DFT results

When MgZnS2 (P3m1) (+2% uniaxial strain along [1-100]) is calculated with HSE06+BSE, the refractive index n at 589 nm with electron-hole interaction is 2.401. We ran HSE06+BSE on AuBO2 (#15) and found that its refractive index n at 589 nm with electron-hole interaction is 2.208. When ordered Sc0.75Al0.25N (#38) is calculated with HSE06+BSE, the refractive index n at 589 nm with electron-hole interaction is 2.511. When β-Y2Si2O7 (C2/m) (+1.5% biaxial strain in the (100) plane) is calculated with HSE06+BSE, the refractive index n at 589 nm with electron-hole interaction is 1.845. In experiments on unstrained Y2Si2O7 (phase not stated), the refractive index is 1.738 (at 589 nm, middle principal value). When SnGeSi2O8 (#12) is calculated with HSE06+BSE, the refractive index n at 589 nm with electron-hole interaction is 1.936. We ran G0W0+BSE on zinc-blende AlN (+1.5% [111] uniaxial strain) and found that its refractive index n at 589 nm with electron-hole interaction is 2.204. In the lab, unstrained AlN (phase not stated) shows a refractive index of 2.2 (single crystal, approximate, nearly constant over 400-600 nm). When AlGa4BN6 (#146) (+2% [0001] uniaxial strain) is calculated with HSE06+BSE, the refractive index n at 589 nm with electron-hole interaction is 2.326. We ran HSE06+BSE on ZnBeSe2 (#156) ([0001] axis strained by -4.5%, remaining dimensions unchanged) and found that its refractive index n at 589 nm with electron-hole interaction is 2.699. When YLu5O9 (#156) is calculated with HSE06+BSE, the refractive index n at 589 nm with electron-hole interaction is 2.143. We ran HSE06+BSE on Ga2O3 (#194) and found that its refractive index n at 589 nm with electron-hole interaction is 1.978. Measurements on Ga2O3 (C2/m) find a refractive index of 1.93. We ran HSE06+BSE on ZrPbO3 (#74) and found that its refractive index n at 589 nm with electron-hole interaction is 2.600. As measured, ZrPbO3 (Pbam) has a refractive index of 2.16 (at 589 nm, least principal value). We ran HSE06+BSE on ordered Sc0.5Al0.5N (#166) (P = 12 GPa) and found that its refractive index n at 589 nm with electron-hole interaction is 2.834. When Mg3ZnO4 (C2/m) (-0.8% biaxial strain in the (010) plane) is calculated with HSE06+BSE, the refractive index n at 589 nm with electron-hole interaction is 1.900. When BaNaSeF (#129) is calculated with G0W0+BSE, the refractive index n at 589 nm with electron-hole interaction is 2.006. When ordered Mg0.5Zn0.5O (#164) (P = 20 GPa) is calculated with HSE06+BSE, the refractive index n at 589 nm with electron-hole interaction is 1.897. When AlYO2S (#99) is calculated with HSE06+BSE, the refractive index n at 589 nm with electron-hole interaction is 2.208. We ran HSE06+BSE on CaAl2O4 (P21/m) (+1.6% biaxial strain in the (001) plane) and found that its refractive index n at 589 nm with electron-hole interaction is 1.847. As measured, unstrained CaAl2O4 (P21/c) has a refractive index of 1.643 (at 589 nm). We ran HSE06+BSE on SnCaO3 (#148) (+1% equibiaxial strain in (0001)) and found that its refractive index n at 589 nm with electron-hole interaction is 2.031. When Al2O3 (P63/mmc) (at 8 GPa) is calculated with HSE06+BSE, the refractive index n at 589 nm with electron-hole interaction is 1.770. As measured, Al2O3 (corundum, R-3c) at ambient pressure has a refractive index of 1.765 (at 589.3 nm, average over directions). We ran HSE06+BSE on GaY3O6 (#36) and found that its refractive index n at 589 nm with electron-hole interaction is 2.050. We ran HSE06+BSE on BaSrAl2Ga2O8 (P-3) (-0.5% biaxial strain in the (0001) plane) and found that its refractive index n at 589 nm with electron-hole interaction is 1.853. When Na3TeF (#221) (-0.8% equibiaxial strain in (001)) is calculated with HSE06+BSE, the refractive index n at 589 nm with electron-hole interaction is 2.389. We ran HSE06+BSE on ordered Al0.25Ga0.75N (#215) and found that its refractive index n at 589 nm with electron-hole interaction is 2.335. When BeMg2S3 (#9) is calculated with HSE06+BSE, the refractive index n at 589 nm with electron-hole interaction is 2.361.